When Al5N2As3 [R3m, No. 160] is calculated with SevenNet-0 (machine-learned potential) (remark: without LO-TO splitting), the highest phonon wavenumber at q = 0 (without LO–TO splitting) is 637 1/cm.
When InGa6As5Sb2 [Imm2, No. 44] (ε_biax = +2% in the (001) plane, all other strains zero) is calculated with PET-OMAD-S (machine-learned potential) (remark: without LO-TO splitting), the highest phonon wavenumber at q = 0 (without LO–TO splitting) is 243 1/cm.
When MgGa2Se4 [Cmcm, No. 63] is calculated with SevenNet-0 (machine-learned potential) (remark: without LO-TO splitting), the highest phonon wavenumber at q = 0 (without LO–TO splitting) is 238 1/cm.
When CaAgSeCl [R-3m] is calculated with optB88-vdW (remark: doubtful: it relaxed to a cell whose proportions differ from the given one's by over 8%; without LO-TO splitting), the highest phonon wavenumber at q = 0 (without LO–TO splitting) is 250 1/cm.
We ran GFN1-xTB (tight binding) on In5P4Sb [I-4m2] (-3% biaxial strain in the (001) plane, other dimensions held) (remark: without LO-TO splitting) and found that its highest phonon wavenumber at q = 0 (without LO–TO splitting) is 384 1/cm.
When Hf2V3Pt [R-3m] is calculated with r²SCAN (remark: without LO-TO splitting), the highest phonon wavenumber at q = 0 (without LO–TO splitting) is 330 1/cm.
We ran HSE on Ca2Fe2OS2F2 [I4/mmm, No. 139] (remark: without LO-TO splitting) and found that its highest phonon wavenumber at q = 0 (without LO–TO splitting) is 549 1/cm.
We ran BEEF-vdW on TeAsCl [P3m1] (remark: without LO-TO splitting) and found that its highest phonon wavenumber at q = 0 (without LO–TO splitting) is 235 1/cm.